Calculated properties

compound	symmetry	method	result
ZnFe₂V₃O₁₁	P1̄, No. 2	r²SCAN+U	mean Bader basin volume (Zn) 8.9 Å³; mean Bader basin volume (Fe) 9.3 Å³; mean Bader basin volume (V) 7.2 Å³; mean Bader basin volume (O) 14.5 Å³
YTiF₆	Immm, No. 71	r²SCAN+U	energy above hull 56 meV/atom; density 2.91 g/cm³
C₆H₆Cl₂FeN₂S₂	C2/c, No. 15	r²SCAN+rVV10	electrons per atom (filled shells, H 1s) 0.7; band centre from the valence band top (filled shells, H 1s) -8.50 eV; electrons per atom (filled shells, S 3p) 3.7; band centre from the valence band top (filled shells, S 3p) -5.47 eV; electrons per atom (filled shells, Cl 3p) 5.6; band centre from the valence band top (filled shells, Cl 3p) -3.79 eV
MgSi2B12	Pnma	r²SCAN with spin–orbit coupling	r2SCAN gap with the coupling 2.11 eV
Ba3SrPt2	C2/m	r²SCAN+rVV10	volume 42.8 Å³ per atom
K₂RuBr₆	C2/m, No. 12	r²SCAN+rVV10	distance to the next valence band of its spin 0.08 eV
Sc₂Zr₄In₃N₃	C2/c, No. 15	r²SCAN	electrons per atom (filled shells, In 5p) 2.3; band centre from the Fermi level (filled shells, In 5p) -2.57 eV; electrons per atom (filled shells, N 2p) 4.1; band centre from the Fermi level (filled shells, N 2p) -5.05 eV
HgBeSe₂	I4̄2d, No. 122	r²SCAN	mean Bader basin volume (Hg) 25.3 Å³; mean Bader basin volume (Be) 2.4 Å³; mean Bader basin volume (Se) 30.9 Å³
GeTe₃	Pmm2, No. 25	r²SCAN+rVV10	permittivity at 633 nm (ε1) -9.3; permittivity at 633 nm (ε2) 21
Ba₂SnAs₂	P2₁/c, No. 14	r²SCAN+rVV10	electrons per atom (filled shells, Ba 5p) 6.0; band centre from the valence band top (filled shells, Ba 5p) -13.28 eV; electrons per atom (filled shells, Sn 5s) 1.5; band centre from the valence band top (filled shells, Sn 5s) -7.25 eV; electrons per atom (filled shells, Sn 5p) 2.7; electrons per atom (filled shells, As 4s) 1.7
Ta₃Mo	Immm, No. 71	r²SCAN	colour CIELAB (L*) 77; colour CIELAB (a*) 2; colour CIELAB (b*) 0.00; colour CIELAB (C*) 2
ordered In₀.₂₅Ga₀.₅Al₀.₂₅	Pmmm, No. 47	r²SCAN	volume 19.7 Å³ per atom
BaZnGe	P63/mmc	r²SCAN	unscreened plasma energy of free electrons 1.57 eV; least unscreened plasma energy over polarisations 0.89 eV; lowest plasmon 10.62 eV; plasmonic quality −ε1/ε2 at 633 nm 0.04; sunlight absorbed by an opaque piece 56 %; daylight through a 10 nm film 42 %
AcGaNpO6	P312	r²SCAN shifted to the HSE06 gap	refractive index at long wavelengths 2.01; electronic permittivity 4.04; refractive index at 589 nm 2.06; birefringence at long wavelengths 0.069; birefringence at 589 nm 0.077; Abbe number 28
PtRh5Se8	F-43m	r²SCAN	unscreened plasma energy of free electrons 2.39 eV; lowest plasmon 5.37 eV; sunlight absorbed by an opaque piece 50 %; daylight through a 10 nm film 26 %; mean interband ε2 from 800 to 2500 nm 19
La₂Y₂O	P4/mmm, No. 123	r²SCAN+rVV10	volume 26.5 Å³ per atom
W₃RhB₃	Cmcm, No. 63	r²SCAN	mean Bader basin volume (W) 13.0 Å³; mean Bader basin volume (Rh) 13.9 Å³; mean Bader basin volume (B) 7.8 Å³
Y₄MgZn₂Al	R3̄m, No. 166	r²SCAN	states at the Fermi level 0.85 per eV per atom
LaPt2In	P63/mmc	r²SCAN	states at Fermi level with spin-orbit coupling 0.49 per eV per atom
Bi₃SeS₃	P2₁/m, No. 11	r²SCAN+rVV10	electrons per atom (filled shells, Bi 6s) 2.0; band centre from the Fermi level (filled shells, Bi 6s) -11.38 eV; electrons per atom (filled shells, Bi 6p) 2.3; electrons per atom (filled shells, Se 4p) 4.5; band centre from the Fermi level (filled shells, Se 4p) -3.85 eV; electrons per atom (filled shells, S 3p) 4.6
SrPd₂Al₉	P6/mmm, No. 191	r²SCAN	electrons per atom (filled shells, Pd 4d) 9.3; band centre from the Fermi level (filled shells, Pd 4d) -5.62 eV; electrons per atom (filled shells, Al 3p) 2.2; band centre from the Fermi level (filled shells, Al 3p) -4.02 eV
LaYIr2B2N2	P4mm	r²SCAN	wavelength (dip in reflectance) 520 nm; reflectance (dip in reflectance) 30 %
Rb₂GeBr₆	Fm3̄m, No. 225	r²SCAN+rVV10	mean Bader basin volume (Rb) 27.9 Å³; mean Bader basin volume (Ge) 11.1 Å³; mean Bader basin volume (Br) 35.5 Å³
LiScSnF6	P312	r²SCAN	electron density of states mass 2.7 m_e; effective density of conduction states at 300 K 1.1e+20 per cm³; distance to the next conduction band 0.25 eV; hole mass 1.8 m_e; hole density of states mass 2.4 m_e; effective density of valence states at 300 K 9.1e+19 per cm³